Computed values

crystal  space group  theory  formation energy [eV/atom]
SrAuSn2Ge  I4mm, no. 107  BEEF-vdW  -0.37